We ran DFT (r2SCAN) on Ta₁₆ZrAl₇O₄₈ in Fmmm and found that its ΔEf is -3.06 eV atom⁻¹.
When a (31-1)-oriented surface of MoNbSr₂O₆ in C2/m is calculated with r²SCAN+rVV10, the work function φ is 3.20 eV.
When Ba₃Nb₂O₁₈P₄ in P-1 is calculated with DFT (r2SCAN), the B0 is 54 GPa.
When a (1-11)-oriented surface of rhodonite (Mn₄CaSi₅O₁₅) is calculated with r²SCAN+U, the surface formation energy is 0.85 J m-2.